When the (001) surface plane of SmCuS2 [P21/c] (terminated by half a layer of S over Cu, from the bulk band edges) is calculated with HSE06 (remark: 4f levels left out), the E_vac − E_CBM is 3.71 eV.

We ran r2SCAN+rVV10 on the (210) surface plane of Cd4BeSe5 [I-4] (terminated by Se over Cd4BeSe3) and found that its surface relaxation Δz of the outer Se atoms (relative to the slab center, outward positive) is 0.11 Å.

When fluorine on the oxygen site in orthorhombic LaYO3 [Pnma] (8d: 0.19, 0.57, 0.69) is calculated with r2SCAN with HSE06 band edges (remark: further charges may be stable), the zero-phonon transition energy for hole capture by the q = 0 defect is 5.33 eV, the lattice reorganization energy λ (h⁺ capture, initial q = 0) is 1.52 eV, the average phonon energy for hole capture in charge state 0 is 36 meV, the crossing-point barrier for nonradiative multiphonon hole capture by the center in charge state 0 is 2.38 eV, the PL peak position for radiative hole capture by the 0 charge state is 3.81 eV and the 300 K emission peak width (FWHM) for capture of a VBM hole by the 0 charge state is 0.71 eV.

We ran r2SCAN+rVV10 on the (0001) surface plane of BaCaAg2Sb2 [P-3m1] (terminated by half a layer of Ca over Ag) and found that its surface energy per unit area is 0.90 J m-2.

When a missing selenium atom in SrCa2Se3 [P-3m1] (Wyck. 1b, frac. coords. 0 0 0.5) is calculated with r2SCAN+rVV10 with HSE06 band edges (remark: further charges may be stable), the transition level ε(+/2+) measured from the VBM is 1.37 eV, the transition level ε(+/2+) measured down from the CBM is 1.60 eV, the transition level ε(0/+) measured from the VBM is 2.40 eV and the donor ionization energy (0/+) is 0.56 eV.

When the dilute limit of Sn doping in Cr3B4 [Immm] is calculated with r2SCAN (remark: it replaces Cr; with a chemical potential of -0.64 eV for the replaced atom), the heat of solution with respect to the pure elemental solute is 4.00 eV.

We ran r2SCAN on the (100) surface of ScPd5S [P4/mmm] (ending in ScPd2 over Pd3S and, on the other side, ending in Pd3S over ScPd2) and found that its average surface energy is 1.41 J m-2 and its tensile surface stress averaged over both faces and all in-plane directions is 1.4 N/m.

We ran r2SCAN with HSE06 band edges on a missing phosphorus atom in Ca5Al2P6 [Pbam] (Wyckoff site 4h, x = 0.01, y = 0.41, z = 0.5, growth conditions giving the lowest defect formation energy) (remark: further charges may be stable) and found that its ΔEf(q = +1) with the Fermi energy at the VBM is 0.60 eV, its ΔEf(q = 0) with the Fermi energy at the VBM is 1.26 eV and its ΔEf(q = -1) with the Fermi energy at the VBM is 2.28 eV.

We ran HSE06 on titanium on the zirconium site in monoclinic ZrO2 [P21/c] and found that its transition level ε(0/+) measured from the VBM is 0.39 eV, its donor ionization energy (0/+) is 4.82 eV, its acceptor ionization energy (−/0) is 3.71 eV, its transition level ε(−/0) measured down from the CBM is 1.50 eV, its transition level ε(2−/−) measured from the VBM is 5.11 eV and its transition level ε(2−/−) measured down from the CBM is 0.10 eV.

When a niobium interstitial in m-LaNbO4 is calculated with DD-RSH-CAM, the transition level ε(+/2+) measured from the VBM is 4.31 eV, the transition level ε(+/2+) measured down from the CBM is 2.28 eV, the transition level ε(0/+) measured from the VBM is 5.08 eV, the donor ionization energy (0/+) is 1.50 eV, the acceptor ionization energy (−/0) is 5.40 eV and the transition level ε(−/0) measured down from the CBM is 1.19 eV.

When the (110) surface plane of CdGeAsP [Cc] (terminated by half a layer of As over Cd and P, from the bulk band edges) is calculated with HSE06, the E_vac − E_VBM is 4.88 eV.

When Mg2GeSe4 [I-42m] is calculated with r2SCAN+rVV10, the heat of formation is -0.90 eV/atom.